formula	system	functional	remark	transition level above valence band of Al0.25Ga0.75N (+1/0) [eV]
an N dangling bond (backed by two Si and one Ga) near the interface of Si3N4 on the polar faces of Al0.25Ga0.75N	1.4 Å into the amorphous Si3N4 from interface 1, the metal face, (0001), of Al0.25Ga0.75N against Si3N4	TASK	one site in one model; one charge is only metastable; the glass itself may hold the carrier; the carrier is trapped on other atoms nearby; the same calculation in HSE06 missed its lab check	0.02